Computed values

Within DFT-PBEsol, Y2PdGa (space group Fm-3m) is found to have a compression modulus of 86 GPa.
Within DFT-PBEsol, MgTi2Pt2 (space group P4/mbm) is found to have a compression modulus of 158 GPa.
ordered CdS0.25Se0.75 (space group Amm2) was studied in DFT-PBEsol, where its compression modulus equals 55 GPa.
Within PET-MAD-S 1.6 (machine-learned potential), HfNb2Zr3GeSi2 (space group Amm2) is found to have a compression modulus of 130 GPa.
Within DFT-PBEsol, YTlSeTe (space group P-6m2) is found to have a compression modulus of 40 GPa.
Within PBEsol+D3(BJ), BaSrAgSbO6 (space group I-4) is found to have a compression modulus of 128 GPa.
RuIrCo4 (space group Amm2) was studied in DFT-PBEsol, where its compression modulus equals 272 GPa.
ordered MnP0.5As0.5 (space group Pmn2_1) was studied in MACE-MPA-0 (machine-learned potential), where its compression modulus equals 115 GPa.
Within EAM (force field), FeCoPt6Ni6 (space group Cm) is found to have a compression modulus of 189 GPa.
Within PET-OMAD-S (machine-learned potential), Na2LiAu3C6 (space group R32) is found to have a compression modulus of 37 GPa.
Within PET-OMat-S (machine-learned potential), Ag2Ga4As2Se3S (space group C2) is found to have a compression modulus of 54 GPa.
Within PET-OMat-S (machine-learned potential), CrIrNi (space group P21/m) is found to have a compression modulus of 246 GPa.
Within PET-OMat-S (machine-learned potential), RhPtGe2 (space group Pmn2_1) is found to have a compression modulus of 153 GPa.
Within DFT-PBEsol, ordered SnSe0.5Te0.5 (space group Pmc2_1) is found to have a compression modulus of 32 GPa.
Within PET-OMat-S (machine-learned potential), CuNi2AlTe4 (space group I-4) is found to have a compression modulus of 59 GPa.
Within EAM (force field), PtAgCu2 (space group R-3m) is found to have a compression modulus of 138 GPa.
Within DFT-PBEsol, K2BeGeCl6 (space group R3) is found to have a compression modulus of 8 GPa.
Within SevenNet-l3i5 (machine-learned potential), Hf3Zr5C4S2O2 (space group Pm) is found to have a compression modulus of 192 GPa.
Within DFT-PBEsol, Sn2MnTe4 (space group C2/m) is found to have a compression modulus of 37 GPa.
Within PET-OMat-S (machine-learned potential), ThTlAuSeS2 (space group Cmcm) is found to have a compression modulus of 23 GPa.
CsK2InF4 (space group Cm) was studied in PET-MAD-S 1.6+D3(BJ) (machine-learned potential), where its compression modulus equals 21 GPa.
Within SevenNet-0 (machine-learned potential), Bi3ScO6 (space group R-3) is found to have a compression modulus of 68 GPa.
Sr5Bi2O2 (space group P4/mmm) was studied in DFT-r2SCAN, where its compression modulus equals 46 GPa.
Within SevenNet-l3i5+D3(BJ) (machine-learned potential), La4SOSe4 (space group Amm2) is found to have a compression modulus of 70 GPa.
Within MACE-MPA-0 (machine-learned potential), Ba2In3GaO8 (space group R-3m) is found to have a compression modulus of 99 GPa.
Within PET-OMat-S (machine-learned potential), Ti2TaRu6Al3 (space group P-3m1) is found to have a compression modulus of 212 GPa.
Within PET-MAD-S 1.6 (machine-learned potential), RuRhAlSi (space group F-43m) is found to have a compression modulus of 210 GPa.
Within PET-MAD-S 1.6+D3(BJ) (machine-learned potential), Zn2Si2PSb3 (space group C2) is found to have a compression modulus of 62 GPa.
Ir4CuAuZn6 (space group C2/m) was studied in PET-OMAD-S (machine-learned potential), where its compression modulus equals 191 GPa.
Ca10LiIn (space group P-1) was studied in DFT-PBEsol, where its compression modulus equals 19 GPa.
Ba2AgO3 (space group Immm) was studied in DFT-PBEsol, where its compression modulus equals 88 GPa.
Fr2TeS2 (space group Cmc21) was studied in DFT-PBEsol, where its compression modulus equals 15 GPa.